First-principles data

WC gives a niobium-for-tin substitution in F6HSnTl [No. 1] (1/4 substitution) a total spin magnetic moment of the cell of 0.995 μB and a max. atomic spin moment ms of 0.796 μB.
PBEsol predicts that the (110) Ir4ScY3 surface [No. 123] (film thickness 4.6 Å) has a specific surface energy of 1.46 J/m².
r2SCAN gives a neutral Ni vacancy (next to 8 Ni and 4 Ta) in TaNi6In [P4/mmm] (32-atom cell, from the pure elements) a defect formation enthalpy ΔHf of 2.13 eV.
HSE06 predicts that the neutral copper vacancy (10-fold site) in Cu6La2P3 [No. 157] (33-atom supercell, elemental reference states) (remark: doubtful: it includes the strain energy of another functional's geometry) has a defect formation enthalpy ΔHf of 0.55 eV.
HSE06 gives a neutral Cu interstitial in CuSnAsS4 [Imma] (28-atom cell) a calculated gap between the highest occupied and lowest unoccupied levels of 0.000 eV.
r2SCAN gives LiO4RbW [No. 82] an a-axis lattice constant of 5.775 Å and a unit-cell edge length c of 7.827 Å.
r2SCAN gives a neutral selenium-on-silicon antisite defect in ordered Zr0.5Ti0.5SiSe [No. 99] (periodic cell with 24 atoms) an average displacement of first-nearest-neighbor atoms away from the defect site of 0.045 Å and a largest displacement magnitude among host-lattice atoms of 0.097 Å.
rVV10 gives a 2D form of S4SnTe [No. 10] (4-layer stack) an EA of 5.57 eV.
MACE-MPA-0 (machine-learned potential) gives the (010) Co2Fe5Mn surface [No. 35] (film thickness 7.9 Å) a specific surface energy of 2.38 J/m².
r2SCAN gives La2Rh3ZnP4 [P-4m2] an a-axis lattice constant of 4.226 Å and a unit-cell edge length c of 9.662 Å.
HSE06+D3(BJ) predicts that ordered HfBr2.5I0.5 [No. 38] has a calculated VBM–CBM gap of 0.59 eV.
r²SCAN+D3(BJ) gives a mercury-for-gallium substitution in Ga2S2Se [No. 109] (1/12 substitution) (remark: doubtful: it includes the strain energy of another functional's geometry) a substitution energy E_sub of 2.61 eV.
HSE06 predicts that Pb3S4SeSn2 [No. 5] has a calculated gap between the highest occupied and lowest unoccupied levels of 0.265 eV.
HSE06 predicts that the (110) In3Ir surface [No. 62] (film thickness 8.3 Å) has an electron work function of 4.08 eV.
HSE06 gives Ag substituting for Rh in Ir5Rh [Amm2] (1 in 6) a substitution energy E_sub of 1.42 eV.
LDA gives TiCoSi4 [R-3m] a DOS within ~0.4 eV of EF of 0.346 states/eV per atom.
HSEsol predicts that the (010) Hg3S2Te surface [No. 9] (film thickness 19.4 Å) has a calculated VBM–CBM gap of 0.66 eV.
r²SCAN+rVV10 predicts that a nickel-for-silicon substitution in D03 Mn3Si (1/8 substitution) (remark: doubtful: the cells may be in different spin or electronic states, so their differences needn't come from the stated change) has a DOS within ~0.4 eV of EF of 0.624 states/eV per atom, a DOS spin polarization near EF of 37.73 %, a total spin magnetic moment of the cell of 56.06 μB and a max. atomic spin moment ms of 3.230 μB.
PBEsol predicts that a zinc-for-copper substitution (next to 3 Ag and 9 Cu) in Ag3Cu2 [No. 166] (1/16 substitution) (remark: doubtful) has a substitution energy E_sub of -0.41 eV.
HSE06 predicts that a phosphorus-for-nitrogen substitution in AuBa8N2 [No. 2] (1/6 substitution) has a DOS within ~0.4 eV of EF of 0.742 states/eV per atom.
HSE06 predicts that the neutral indium vacancy (10-fold site) in Ag3In6Sr2 [No. 157] (periodic cell with 33 atoms) has a DOS within ~0.4 eV of EF of 0.387 states/eV per atom.
WC gives La2BiO2 [I4/mmm] a DOS within ~0.4 eV of EF of 0.173 states/eV per atom.
r2SCAN gives a neutral indium-on-sodium antisite defect in Cd2InNaS4 [No. 121] (periodic cell with 32 atoms) a calculated maximum bandgap in the neighbourhood of the Fermi energy of 1.220 eV and a calculated gap between the highest occupied and lowest unoccupied levels of 0.148 eV.
r²SCAN-L gives F9PdPt2 [No. 150] a DOS within ~0.4 eV of EF of 0.430 states/eV per atom.